First-principles data

compound; symmetry; case; theory; remark; result
film of Pb2ZrTiO6 (110) [perovskite (100)] on GaAs (100); -; -; r2SCAN+rVV10 with HSE06 band edges; this method missed its lab check; electron barrier from GaAs into Pb2ZrTiO6 -0.04 eV
ordered Sc0.25Al0.75N; Cm; -; r2SCAN; signs depend on the cell's orientation; electrooptic constant r33 0.49 pm/V
FePd5Cu4; P4/mmm; -; r2SCAN + spin-orbit coupling; -; "anisotropy constant K 0.071 MJ/m³; MCA energy 0.060 meV per magnetic atom; anisotropy field 0.52 T; magnetic hardness parameter 0.86; theoretical maximum energy product 24 kJ/m³"
AgBiCr2O8; I-4; Pb_Bi defect, in equilibrium with the host's decomposition products; r2SCAN with HSE06 band edges; By its imaginary polar vibration the perfect crystal would distort at 0 K, and these numbers are for the undistorted form; energy of formation for net charge +1 with the electron chemical potential at the VBM 1.07 eV
Ba4MgGa3; Pmm2; -; r2SCAN; -; volume 37.1 Å³/atom
Li6OsN4; P42/nmc; -; r2SCAN; -; "Os-site Vzz 28.6 ×10²¹ V/m²; ηQ(Os) 0.00; modulus of the osmium nuclear quadrupole coupling e²Qq/h 594 MHz; frequency of the uppermost Os NQR line 297 MHz"
ScTiCo2Sb2; Pmn21; -; r2SCAN; -; Weiss constant θ 15 K
KTlHgF6; P312; -; r2SCAN; -; "Hg-site Vzz 11.4 ×10²¹ V/m²; ηQ(Hg) 0.00; modulus of the mercury nuclear quadrupole coupling e²Qq/h 107 MHz; frequency of the uppermost Hg NQR line 53.4 MHz"
CuHg2AlS4; I-4; -; GW (G0W0 from r2SCAN); -; "calculated minimum direct band gap 1.20 eV; calculated energy gap including spin-orbit interaction 1.17 eV; calculated minimum direct band gap with spin-orbit coupling 1.17 eV"
MoMnAl2; P4mm; -; r2SCAN + spin-orbit coupling; -; "anisotropy constant K -0.10 MJ/m³; MCA energy -0.036 meV per magnetic atom"
ZrNb3S6; P6322; -; r2SCAN; -; "average QTAIM charge of Zr 1.90 e; average QTAIM charge of Nb 1.51 e; average QTAIM charge of S -1.07 e"
Bi6Ti3TeO18; P1; Sn on Bi's site, site 1a at 0 0 0; r2SCAN with HSE06 band edges; -; emission FWHM at 300 K for electron capture in charge state 0 0.66 eV
TiRhPtZn; I-4m2; -; r2SCAN; -; "Pt-site Vzz 11.1 ×10²¹ V/m²; ηQ(Pt) 0.00"
magnetoplumbite-type calcium hexaluminate; -; free holes; HSE06 + spin-orbit coupling; -; "thermopower S with 1e+18 carriers/cm³ at 900 K 659 uV/K; thermopower S with 1e+19 carriers/cm³ at 900 K 461 uV/K; thermopower S with 1e+20 carriers/cm³ at 900 K 263 uV/K; thermopower S with 1e+21 carriers/cm³ at 900 K 73 uV/K"
Pd3PtAg; C2/m; -; r2SCAN; -; "Pt-site Vzz -5.58 ×10²¹ V/m²; ηQ(Pt) 0.29; ηQ(Ag) 0.19"
BaIrGe; P213; -; r2SCAN; -; "modulus of the iridium nuclear quadrupole coupling e²Qq/h 510 MHz; frequency of the uppermost Ir NQR line 255 MHz"